Ga₃Se₂S, two-dimensional crystal
functional: PBE
E_vac − E_CBM: 4.0 eV

Ge₂Sc₂S₅, two-dimensional crystal
functional: WC
E_vac − E_CBM: 5.1 eV

PtSe₂, two-dimensional crystal, biaxial in-plane strain ε = -1%
functional: r2SCAN
E_vac − E_CBM: 4.4 eV

SnGeSSe₃, two-dimensional crystal
functional: r2SCAN
remark: doubtful
E_vac − E_CBM: 5.5 eV

BaIn₂Te₄, two-dimensional crystal, with the lattice vectors of BaBi₂Te₄
functional: LDA
E_vac − E_CBM: 5.3 eV

PbO, two-dimensional crystal, +2% uniaxial strain along the shortest lattice vector
functional: HSE06
E_vac − E_CBM: 1.7 eV

WS₂, two-dimensional crystal, +3% uniaxial strain along the shortest lattice vector
functional: PBE
E_vac − E_CBM: 4.1 eV

Zr₂TiS₃Se₃, two-dimensional crystal
functional: HSE06
remark: doubtful
E_vac − E_CBM: 5.0 eV

In₃Al₂GaSe₆, two-dimensional crystal, +0.75% uniaxial strain along the shortest lattice vector
functional: HSE06@PBE
remark: doubtful
E_vac − E_CBM: 4.3 eV

WSe₂, two-dimensional crystal
functional: PBE
E_vac − E_CBM: 3.6 eV

NbOBrI, two-dimensional crystal, biaxial in-plane strain ε = +1.5%
functional: PBE
E_vac − E_CBM: 4.4 eV

BiSbSe₃, two-dimensional crystal, ε = +2% along the shortest lattice translation, zero transverse strain
functional: HSE06@PBE
remark: doubtful
E_vac − E_CBM: 5.0 eV